Computed values

- hexagonal WC [P-6m2, #187], Ge in dilute solid solution: DFT-r2SCAN (remark: it replaces C; with a chemical potential of -0.35 eV for the replaced atom) solution energy E_sol (elemental solute reference) 4.26 eV
- CaBe2Ge2-type SrPd2Sb2, Cu in dilute solid solution: DFT-r2SCAN (remark: it replaces Pd; with a chemical potential of -0.84 eV for the replaced atom) solution energy E_sol (elemental solute reference) -0.05 eV
- V8C7 (vanadium carbide) [P4332, #212], Bi in dilute solid solution: DFT-r2SCAN (remark: it replaces V; with a chemical potential of -1.21 eV for the replaced atom) solution energy E_sol (elemental solute reference) 7.71 eV
- Mg-Al compound Mg17Al12 [I-43m, #217], Cu in dilute solid solution: DFT-r2SCAN (remark: it replaces Al; with a chemical potential of 0.0 eV for the replaced atom) solution energy E_sol (elemental solute reference) -0.25 eV
- Ni-Sn compound Ni3Sn4 [C2/m, #12], Nb in dilute solid solution: DFT-r2SCAN (remark: it replaces Sn; with a chemical potential of 0.0 eV for the replaced atom) solution energy E_sol (elemental solute reference) 0.72 eV
- C40 VSi2 [P6422, #181], In in dilute solid solution: DFT-r2SCAN (remark: it replaces Si; with a chemical potential of -0.29 eV for the replaced atom) solution energy E_sol (elemental solute reference) 2.14 eV
- Ba2Nb5O9 (barium niobium oxide) [P4/mmm, #123], Si in dilute solid solution: DFT-r2SCAN (remark: it replaces Nb; with a chemical potential of -0.64 eV for the replaced atom) solution energy E_sol (elemental solute reference) 0.67 eV
- Pd8Te [I4/mmm], dilute V solute: DFT-r2SCAN (remark: it replaces Te; with a chemical potential of -1.25 eV for the replaced atom) solution energy E_sol (elemental solute reference) -1.46 eV
- alpha-Zr [P63/mmc, #194], Ti in dilute solid solution: DFT-r2SCAN (remark: it replaces Zr) solution energy E_sol (elemental solute reference) 0.21 eV, ΔH_soln (at solute saturation) 0.21 eV, ΔV -6.2 Å³ per solute atom, vacancy–solute binding energy at the most strongly binding neighbor site -0.03 eV
- Ca4Ni3C5 (calcium nickel carbide) [C2/m, #12], Mn in dilute solid solution: DFT-r2SCAN (remark: it replaces Ni; with a chemical potential of -0.28 eV for the replaced atom) solution energy E_sol (elemental solute reference) 0.13 eV
- V3GeN [Cmcm, #63], Cu in dilute solid solution: DFT-r2SCAN (remark: it replaces Ge; with a chemical potential of -0.23 eV for the replaced atom) solution energy E_sol (elemental solute reference) 0.56 eV
- Ti-W compound TiW3 [Fm-3m, #225], Si in dilute solid solution: DFT-r2SCAN (remark: it replaces W; with a chemical potential of -0.11 eV for the replaced atom) solution energy E_sol (elemental solute reference) -0.76 eV
- BaMg2Ge2 (barium magnesium germanide) [I4/mmm, #139], P in dilute solid solution: DFT-r2SCAN (remark: it replaces Ge; with a chemical potential of -0.59 eV for the replaced atom) solution energy E_sol (elemental solute reference) -1.39 eV
- L10 CoPt [P4/mmm, #123], Mo in dilute solid solution: DFT-r2SCAN (remark: it replaces Co; with a chemical potential of -0.1 eV for the replaced atom) solution energy E_sol (elemental solute reference) -0.34 eV
- C40 TaSi2, Mn in dilute solid solution: DFT-r2SCAN (remark: it replaces Ta; with a chemical potential of -1.38 eV for the replaced atom) solution energy E_sol (elemental solute reference) 0.21 eV
- Zr5Sb3S [P63/mcm, #193], Au in dilute solid solution: DFT-r2SCAN (remark: it replaces Sb; with a chemical potential of -0.97 eV for the replaced atom) solution energy E_sol (elemental solute reference) -0.58 eV
- Ca-Zn-Ga compound Ca2Zn15Ga2 [R-3m, #166], Al in dilute solid solution: DFT-r2SCAN (remark: it replaces Ga; with a chemical potential of -0.25 eV for the replaced atom) solution energy E_sol (elemental solute reference) -0.27 eV
- G-phase Zr6Co16Si7, P in dilute solid solution: DFT-r2SCAN (remark: it replaces Si; with a chemical potential of -1.77 eV for the replaced atom) solution energy E_sol (elemental solute reference) -2.10 eV
- epsilon-FeSi, V in dilute solid solution: DFT-r2SCAN (remark: it replaces Fe; with a chemical potential of -0.26 eV for the replaced atom) solution energy E_sol (elemental solute reference) -0.24 eV
- A15 Nb3Ge [Pm-3n, #223], S in dilute solid solution: DFT-r2SCAN (remark: it replaces Ge; with a chemical potential of -1.53 eV for the replaced atom) solution energy E_sol (elemental solute reference) -1.31 eV
- LaAsS [Pnma, #62], Al in dilute solid solution: DFT-r2SCAN (remark: it replaces La; with a chemical potential of -4.53 eV for the replaced atom) solution energy E_sol (elemental solute reference) 0.65 eV
- Sc5Ge4 [Pnma], dilute As solute: DFT-r2SCAN (remark: it replaces Ge; with a chemical potential of -0.87 eV for the replaced atom) solution energy E_sol (elemental solute reference) -2.23 eV
- B2 MnNi [Pm-3m], dilute Sn solute: DFT-r2SCAN (remark: it replaces Mn; with a chemical potential of -0.47 eV for the replaced atom) solution energy E_sol (elemental solute reference) 0.23 eV
- Mn5SiB2 [I4/mcm], dilute O solute on B's site: DFT-r2SCAN (remark: with a chemical potential of -0.94 eV for the replaced atom) solution energy E_sol (elemental solute reference) -0.41 eV
- D023-ZrGa3, Si in dilute solid solution: DFT-r2SCAN (remark: it replaces Ga; with a chemical potential of -0.16 eV for the replaced atom) solution energy E_sol (elemental solute reference) 0.36 eV
- V3Se4 (vanadium selenide) [C2/m, #12], Cr in dilute solid solution: DFT-r2SCAN (remark: it replaces V; with a chemical potential of -1.92 eV for the replaced atom) solution energy E_sol (elemental solute reference) -1.33 eV
- monoclinic Nb6C5 [C2/m], dilute Co solute: DFT-r2SCAN (remark: it replaces Nb; with a chemical potential of -1.28 eV for the replaced atom) solution energy E_sol (elemental solute reference) 1.95 eV
- MoN (molybdenum nitride) [P63/mmc, #194], Cr in dilute solid solution: DFT-r2SCAN (remark: it replaces Mo; with a chemical potential of 0.0 eV for the replaced atom) solution energy E_sol (elemental solute reference) -0.10 eV
- cubic Laves phase TaCo2, Cu in dilute solid solution: DFT-r2SCAN (remark: it replaces Ta; with a chemical potential of -0.41 eV for the replaced atom) solution energy E_sol (elemental solute reference) 0.09 eV
- L21 Co2MnAl, In in dilute solid solution: DFT-r2SCAN (remark: it replaces Al; with a chemical potential of -1.0 eV for the replaced atom) solution energy E_sol (elemental solute reference) 0.94 eV
- CaPdIn2 [Cmcm], dilute Al solute: DFT-r2SCAN (remark: it replaces In; with a chemical potential of -0.55 eV for the replaced atom) solution energy E_sol (elemental solute reference) -0.43 eV
- Y2C electride, dilute substitutional O on the C site (OC): r²SCAN+rVV10 (remark: with a chemical potential of -1.28 eV for the replaced atom) solution energy E_sol (elemental solute reference) -6.39 eV